Within HSE, yttrium sulfide (Y3S2) (space group R-3c, #167) is found to have a computed band gap of 0.00 eV.